{"formula": "orthorhombic Zn2BaSiGe", "sg": "Imm2", "xc": "GGA-PBEsol", "phonon-limited resistivity at 300 K [μΩ cm]": 35.8}
{"formula": "trigonal Al2Mo3V3C4", "sg": "P3m1", "xc": "r²SCAN", "phonon-limited resistivity at 300 K [μΩ cm]": 72.2}
{"formula": "cubic RuMgTe", "sg": "F-43m", "xc": "GGA-PBEsol", "remark": "doubtful", "phonon-limited resistivity at 300 K [μΩ cm]": 101.5}
{"formula": "rhombohedral GaAgPdCa", "sg": "R3m", "case": "on the lattice of CaPdCuGa", "xc": "r²SCAN", "phonon-limited resistivity at 300 K [μΩ cm]": 32.2}
{"formula": "orthorhombic NiIrLa", "sg": "Imma", "xc": "GGA-PBEsol", "phonon-limited resistivity at 300 K [μΩ cm]": 36.3}
{"formula": "cubic GaAlIr2", "sg": "Fm-3m", "case": "on the lattice of Ir2ZnGa", "xc": "r²SCAN", "phonon-limited resistivity at 300 K [μΩ cm]": 7.7}
{"formula": "orthorhombic NiRuMo2", "sg": "Pmmm", "xc": "GGA-PBEsol", "phonon-limited resistivity at 300 K [μΩ cm]": 18.3}
{"formula": "MoPtNi2", "sg": "I4/mmm", "xc": "r²SCAN", "phonon-limited resistivity at 300 K [μΩ cm]": 17.6}
{"formula": "HfTa2Al4", "sg": "I4/mmm", "xc": "r²SCAN", "phonon-limited resistivity at 300 K [μΩ cm]": 42.8}
{"formula": "orthorhombic Pd3CoSi8", "sg": "Cmmm", "xc": "GGA-PBEsol", "phonon-limited resistivity at 300 K [μΩ cm]": 20.3}
{"formula": "cubic ZnPd7", "sg": "Fm-3m", "case": "on the lattice of Au7Zn", "xc": "GGA-PBEsol", "phonon-limited resistivity at 300 K [μΩ cm]": 19.3}
{"formula": "tetragonal NbHfSi2As2", "sg": "P4mm", "xc": "r²SCAN", "phonon-limited resistivity at 300 K [μΩ cm]": 23.9}
{"formula": "tetragonal In2Cu2Ag2TiZr", "sg": "P-4m2", "case": "on the lattice of ZrTiPd2Cu2In2", "xc": "GGA-PBEsol", "phonon-limited resistivity at 300 K [μΩ cm]": 21.4}
{"formula": "ScAlGa", "sg": "Cmcm", "case": "on the lattice of ScAlSi", "xc": "r²SCAN", "phonon-limited resistivity at 300 K [μΩ cm]": 20.8}
{"formula": "trigonal MoZrC", "sg": "P31m", "case": "on the lattice of TiMoC", "xc": "GGA-PBEsol", "phonon-limited resistivity at 300 K [μΩ cm]": 66.1}
{"formula": "trigonal Pd2LaBaAs2", "sg": "P-3m1", "xc": "r²SCAN", "phonon-limited resistivity at 300 K [μΩ cm]": 25.6}
{"formula": "trigonal NbTaSi3C5", "sg": "P3m1", "case": "at 4.5 GPa", "xc": "GGA-PBEsol", "phonon-limited resistivity at 300 K [μΩ cm]": 144.2}
{"formula": "tetragonal GaAl2Zr", "sg": "P4/mmm", "case": "on the lattice of ZrZn2Ga", "xc": "r²SCAN", "phonon-limited resistivity at 300 K [μΩ cm]": 12.5}
{"formula": "cubic GaZnZrCa", "sg": "F-43m", "xc": "GGA-PBEsol", "phonon-limited resistivity at 300 K [μΩ cm]": 61.1}
{"formula": "tetragonal GaNi2Mg", "sg": "P4/mmm", "xc": "r²SCAN", "phonon-limited resistivity at 300 K [μΩ cm]": 8.6}
{"formula": "tetragonal Rh2Pd", "sg": "I4/mmm", "xc": "r²SCAN", "phonon-limited resistivity at 300 K [μΩ cm]": 11.5}
{"formula": "hexagonal Mo2P3", "sg": "P-6m2", "xc": "GGA-PBEsol", "phonon-limited resistivity at 300 K [μΩ cm]": 26.5}
{"formula": "rhombohedral SnY2N", "sg": "R-3m", "xc": "r²SCAN", "phonon-limited resistivity at 300 K [μΩ cm]": 32.7}
{"formula": "LaScNi4In2", "sg": "P-6m2", "xc": "r²SCAN", "phonon-limited resistivity at 300 K [μΩ cm]": 26.5}
{"formula": "Ru5Cu3", "sg": "P-6m2", "case": "on the lattice of Ru5Pt3", "xc": "GGA-PBEsol", "phonon-limited resistivity at 300 K [μΩ cm]": 16.5}
{"formula": "Sr2PdZn", "sg": "R3m", "xc": "r²SCAN", "phonon-limited resistivity at 300 K [μΩ cm]": 13.5}
{"formula": "TiTa2", "sg": "I4/mmm", "case": "on the lattice of TiV2", "xc": "GGA-PBEsol", "remark": "doubtful", "phonon-limited resistivity at 300 K [μΩ cm]": 30.8}
{"formula": "tetragonal InAu2Pt", "sg": "I-4m2", "xc": "GGA-PBEsol", "phonon-limited resistivity at 300 K [μΩ cm]": 9.9}
{"formula": "tetragonal YAgCa2", "sg": "P4mm", "xc": "r²SCAN", "phonon-limited resistivity at 300 K [μΩ cm]": 39.4}
{"formula": "Sc2N", "sg": "R-3m", "xc": "GGA-PBEsol", "phonon-limited resistivity at 300 K [μΩ cm]": 23.7}
{"formula": "orthorhombic Mo2HfTaP4", "sg": "Pmm2", "xc": "GGA-PBEsol", "phonon-limited resistivity at 300 K [μΩ cm]": 33.4}
{"formula": "tetragonal Ti3Ta3N4", "sg": "P4mm", "xc": "GGA-PBEsol", "phonon-limited resistivity at 300 K [μΩ cm]": 38.9}